Simulation summary

MnTi in No. 221 by DFT (r2SCAN) => incompressibility 92 GPa
GaAgLi₃ in No. 11 by DFT (r2SCAN) => incompressibility 40 GPa
TbCu4Ga in Cmmm by DFT (r2SCAN) => incompressibility 121 GPa
delafossite copper scandium oxide in No. 166 by r2SCAN+U => incompressibility 148 GPa
eta-Mn3N2 in I4/mmm by DFT (r2SCAN) => incompressibility 138 GPa
PtSmSi in No. 109 by DFT (r2SCAN) => incompressibility 128 GPa
Hf2CN in R-3m by DFT (r2SCAN) => incompressibility 264 GPa
IrNaO₃ in No. 63 by DFT (r2SCAN) => incompressibility 112 GPa
Y2CuGe4O12 in P-1 by DFT (r2SCAN) => incompressibility 102 GPa
In₄PtY in No. 63 by DFT (r2SCAN) => incompressibility 83 GPa
VNiAs in Pnma by DFT (r2SCAN) => incompressibility 153 GPa
Sc₂MgO₄ in No. 227 by r2SCAN+rVV10 => incompressibility 159 GPa
Nb₂Ti₂C₃ in No. 166 by DFT (r2SCAN) => incompressibility 242 GPa
InTi₂N MAX phase by DFT (r2SCAN) => incompressibility 151 GPa
Y4N2S3 in C2/m by DFT (r2SCAN) => incompressibility 85 GPa
Mn₂RbSe₄ in No. 10 by DFT (r2SCAN) => incompressibility 28 GPa
Nb3Te2 in I4/mmm by r2SCAN+rVV10 => incompressibility 65 GPa
AlRbP in No. 12 by r2SCAN+rVV10 => incompressibility 35 GPa
Al₂Zn₃Ba in No. 191 by DFT (r2SCAN) => incompressibility 56 GPa
Sn₂Ta in No. 70 by DFT (r2SCAN) => incompressibility 112 GPa
In₂HgSe₃ in No. 12 by r2SCAN+rVV10 => incompressibility 18 GPa
In3Se2S2 in R-3m by r2SCAN+rVV10 => incompressibility 42 GPa
Y6MnBi2 in P-62m by DFT (r2SCAN) => incompressibility 55 GPa
Ag₃AsSe₄ in No. 31 by DFT (r2SCAN) => incompressibility 35 GPa
Ag₅Mg₅Sr₂ in No. 47 by DFT (r2SCAN) => incompressibility 47 GPa
GaSm₃S₆ in No. 36 by DFT (r2SCAN) => incompressibility 67 GPa
Pt₆HfSc in No. 194 by DFT (r2SCAN) => incompressibility 232 GPa
PtIr₂W₂B₅ in No. 44 by DFT (r2SCAN) => incompressibility 307 GPa
OsMoNb₂ in No. 225 by DFT (r2SCAN) => incompressibility 260 GPa
Tb₂GeSi in No. 38 by DFT-PBEsol => incompressibility 93 GPa
SbAs₃Te₆ in No. 8 by r2SCAN+D4 => incompressibility 23 GPa
Ca2Cu3SbO6 in R-3c by DFT (r2SCAN) => incompressibility 94 GPa